First-principles data

1. ordered AlTe$_{0.5}$Se$_{0.25}$S$_{0.25}$ [P3m1], biaxially strained by +1.5% in the (0001) plane: CHGNet 0.3.0+D3(BJ) (machine-learned potential) elastic strain energy 2.870 meV per atom, average in-plane stress (tensile positive) 0.868 GPa
2. TaWS$_{2}$Te$_{2}$ [Cm], uniaxially strained by +2% along [010]: rev-vdW-DF2 mean density of states in a window of roughly ±0.2 eV centred on E$_{F}$ 0.682 states/eV per atom, elastic strain energy 3.819 meV per atom, tension-positive uniaxial stress 2.860 GPa
3. InAlN2 [P3m1], +1.5% uniaxial strain along [0001]: MACE-MPA-0 (machine-learned potential) volume per atom 13.3 Å3/atom
4. TaVCrC [P$\bar{3}$m1], under 6 GPa: DFT (PBE) mean density of states in a window of roughly ±0.2 eV centred on E$_{F}$ 0.665 states/eV per atom
5. antimony selenide (Sb$_{2}$Se$_{3}$) [Pnma], uniaxially strained by -3% along [001]: HSE06@PBE theoretical energy gap 1.07 eV; vs experiment: unstrained Sb2Se3 (orthorhombic, Pnma): band gap 1.2 eV
6. Nb3CN2 [P-3m1]: MACE-MPA-0 (machine-learned potential) ΔE$_{f}$ -0.81 eV per atom
7. MgZn$_{2}$Te$_{3}$ [P3m1]: DFT (r2SCAN) ΔE$_{f}$ -0.71 eV per atom
8. As2O5 [Fdd2], on the lattice of P2O5: DFT (PBEsol) average nearest-neighbor distance 1.678 Å, average As-site bond length (4 nearest neighbors) 1.724 Å
9. Sc4InN5 [R-3m]: optB86b-vdW (remark: doubtful: it includes the strain energy of another functional's geometry) ΔE$_{f}$ -1.68 eV per atom
10. ordered MoS$_{0.5}$Se$_{1.5}$, two-dimensional structure: DFT-LDA theoretical energy gap 1.59 eV
11. PrNi$_{4}$C$_{4}$ [P4$_{2}$/n]: DFT (PBE) a-axis length 7.163 Å, c 3.727 Å
12. MoRuSi [F$\bar{4}$3m]: PET-OMat-S (machine-learned potential) shear modulus (VRH average) 78.24 GPa, VRH-averaged elastic modulus E 209.5 GPa, C$_{11}$ 292.1 GPa, C$_{12}$ 178.6 GPa, C$_{44}$ 96.98 GPa, polycrystalline Poisson's ratio ν (Hill average) 0.339